Simulation summary

Crystal  System  Theory  Remark  Peak cross-section of the O K-edge absorption (1st of 4 peaks) [Mb]  Peak cross-section of the O K-edge absorption (2nd of 4 peaks) [Mb]  Peak cross-section of the O K-edge absorption (3rd of 4 peaks) [Mb]  Peak cross-section of the O K-edge absorption (4th of 4 peaks) [Mb]
amorphous InGaZnO4 (cooled at 270 K/ps)  O atom (neighbours Zn at 1.84 Å (which has 3 O), Ga at 1.89 Å (5 O), Zn at 1.92 Å (4 O)), defect-free, quenched sample 2, 1 eV broadening, energy scale calibrated to ZnO's measured peak  r2SCAN with a full core hole  not checked against measurements; a learned potential made the glass  0.98  0.53  0.62  0.60